Calculated properties

With PBEsol, we obtain for cubic CsSnCl3 in Pm-3m (remark: without LO-TO splitting) a highest Γ-point phonon frequency of 81 cm-1.

With PET-OMat-S (machine-learned potential), we obtain for LiAl2IO6 in R3 (remark: without LO-TO splitting) a highest Γ-point phonon frequency of 723 cm-1.

Calculations on CoTiCl6 in R-3 with SevenNet-l3i5 (machine-learned potential) (remark: without LO-TO splitting) yield a highest Γ-point phonon frequency of 328 cm-1.

Calculations on Au3BiSe4 in I-42m with PET-OMat-S (machine-learned potential) (remark: without LO-TO splitting) yield a highest Γ-point phonon frequency of 162 cm-1.

Calculations on Pt3AuGa4 in P4/mmm with PET-OMAD-S (machine-learned potential) (remark: doubtful: it relaxed to a cell whose proportions differ from the given one's by over 8%; without LO-TO splitting) yield a highest Γ-point phonon frequency of 215 cm-1.

Calculations on YGa4 in P21/m with PBEsol (remark: without LO-TO splitting) yield a highest Γ-point phonon frequency of 281 cm-1.

With PET-OMAD-S (machine-learned potential), we obtain for PdIn2Br4Cl2 in I4/mmm (remark: without LO-TO splitting) a highest Γ-point phonon frequency of 340 cm-1.

Calculations on C3H5AuClN in P21/m (under an applied pressure of 2 GPa) with MACE-MPA-0+D3(BJ) (machine-learned potential) (remark: without LO-TO splitting) yield a highest Γ-point phonon frequency of 3092 cm-1.

With AM05, we obtain for CsLi2Br3 in P-4m2 (remark: without LO-TO splitting) a highest Γ-point phonon frequency of 368 cm-1.

Calculations on PbSiGe2 in Pmm2 with MACE-MPA-0 (machine-learned potential) (remark: without LO-TO splitting) yield a highest Γ-point phonon frequency of 300 cm-1.

Calculations on V5WRu4 in P4/mmm with PBEsol (remark: without LO-TO splitting) yield a highest Γ-point phonon frequency of 296 cm-1.

With PBEsol, we obtain for Ti2CoVSi2 in R3m (remark: without LO-TO splitting) a highest Γ-point phonon frequency of 432 cm-1.

Calculations on Ti4SnSiN2 in P-6m2 with PET-OMat-S (machine-learned potential) (remark: without LO-TO splitting) yield a highest Γ-point phonon frequency of 558 cm-1.

Calculations on AlGa in R-3m (-1.5% biaxial strain in the (0001) plane) with MACE-MPA-0 (machine-learned potential) (remark: without LO-TO splitting) yield a highest Γ-point phonon frequency of 216 cm-1.

With PBEsol, we obtain for Al4P3Bi in I-42m (remark: without LO-TO splitting) a highest Γ-point phonon frequency of 425 cm-1.

Calculations on Zr3SiN in Cmcm with PET-OMat-S (machine-learned potential) (remark: without LO-TO splitting) yield a highest Γ-point phonon frequency of 495 cm-1.

With PBEsol, we obtain for Ag7Al in Fm-3m (remark: without LO-TO splitting) a highest Γ-point phonon frequency of 199 cm-1.

With PET-OMat-S (machine-learned potential), we obtain for Ti4NbMo5 in P4/mmm (remark: without LO-TO splitting) a highest Γ-point phonon frequency of 254 cm-1.

With MACE-MPA-0 (machine-learned potential), we obtain for Mg7S5SeTe in R3m (remark: without LO-TO splitting) a highest Γ-point phonon frequency of 360 cm-1.

Calculations on C6H6IAs in P21/m with PET-MAD-S 1.6+D3(BJ) (machine-learned potential) (remark: without LO-TO splitting) yield a highest Γ-point phonon frequency of 3161 cm-1.

With MACE-MPA-0 (machine-learned potential), we obtain for BaBiCuS3 in Cmcm (remark: without LO-TO splitting) a highest Γ-point phonon frequency of 291 cm-1.

Calculations on Y4NO3 in Pm-3m with PBEsol (remark: without LO-TO splitting) yield a highest Γ-point phonon frequency of 424 cm-1.

With SevenNet-l3i5 (machine-learned potential), we obtain for Fe2Pt3Co7 in C2/m (remark: without LO-TO splitting) a highest Γ-point phonon frequency of 258 cm-1.

Calculations on C18H16N2O4 in P-1 (at 1.5 GPa) with r²SCAN+D3(BJ) (remark: without LO-TO splitting) yield a highest Γ-point phonon frequency of 3224 cm-1.